Simulation summary

Task: estimate the r2SCAN+rVV10 result for amorphous S38Se32Si30 (remark: a learned potential made the glass).
Answer: ρ 2.528 g/cm^3, Young's modulus E 10.5 GPa, CN_avg 2.60, average bond length 2.207 Å and E_form -0.480 eV/atom

Q: What does r²SCAN give for amorphous S43Ge34As23 (remark: a learned potential made the glass)?
A: The zero-frequency dielectric constant is 13.4.

Q: What does r2SCAN+rVV10 give for amorphous SiO2-P2O5 (molar ratio 85.7:14.3) (remark: a learned potential made the glass)?
A: The ρ is 2.261 g/cm^3, the Young's modulus E is 57.1 GPa, the avg. CN of cations is 4.02, the average bond length is 1.605 Å and the E_form is -2.77 eV/atom.

Task: estimate the r2SCAN with HSE06's shift result for amorphous Zr0.62Hf0.38O1.04N0.64 (remark: a learned potential made the glass).
Answer: theoretical optical band gap (Tauc) 3.33 eV and refractive index at a wavelength of 633 nm 2.480